Calculated properties

With TM, we obtain for W5Fe [P4/mmm] a density of states within about 0.2 eV of the Fermi level of 0.529 states/eV per atom, a spin polarisation near the Fermi level of 2.40 % and a largest spin moment on one atom of 2.040 μB. With hybrid DFT (HSE06), we obtain for FePdPt2 [P4/mmm] (-0.75% uniaxial strain along [110]) a density of states within about 0.2 eV of the Fermi level of 0.424 states/eV per atom, a largest spin moment on one atom of 3.833 μB, an energy relative to the unstrained cell of 0.795 meV/atom and a uniaxial stress, positive in tension of -2.220 GPa. With DFT-PBEsol, we obtain for Hf2ZrPt [P4/mmm] a density of states within about 0.2 eV of the Fermi level of 0.805 states/eV per atom, a mean Fermi velocity of 3.527 10⁵ m/s, a shear modulus (Hill average) of 60.28 GPa, a Young's modulus (Hill average) of 157.8 GPa, an elastic constant C11 of 224.1 GPa and an elastic constant C12 of 105.5 GPa. With AM05, we obtain for hcp Ru [P63/mmc] (+1% uniaxial strain along [1-100]) a density of states within about 0.2 eV of the Fermi level of 0.771 states/eV per atom, a mean Fermi velocity of 6.696 10⁵ m/s, an energy relative to the unstrained cell of 2.204 meV/atom and a uniaxial stress, positive in tension of 5.418 GPa. With optB88-vdW, we obtain for TiZrPbSe₆ [R3] a density of states within about 0.2 eV of the Fermi level of 0.729 states/eV per atom. Calculations on MoVS₄ [P6̄m2] with DFT-PBEsol yield a density of states within about 0.2 eV of the Fermi level of 0.283 states/eV per atom, a spin polarisation near the Fermi level of -40.16 % and a largest spin moment on one atom of 0.942 μB. With DFT-PBEsol, we obtain for LiRh₂NiC [P4/mmm] a density of states within about 0.2 eV of the Fermi level of 0.830 states/eV per atom, a shear modulus (Hill average) of 93.35 GPa, a Young's modulus (Hill average) of 242.6 GPa, an elastic constant C11 of 444.0 GPa, an elastic constant C12 of 111.7 GPa and an elastic constant C13 of 91.17 GPa. With DFT-PBEsol, we obtain for Ta₄Cr₃ [I4/mmm] a density of states within about 0.2 eV of the Fermi level of 1.132 states/eV per atom, a shear modulus (Hill average) of 52.55 GPa, a Young's modulus (Hill average) of 146.5 GPa, an elastic constant C11 of 355.8 GPa, an elastic constant C12 of 167.9 GPa and an elastic constant C13 of 166.3 GPa.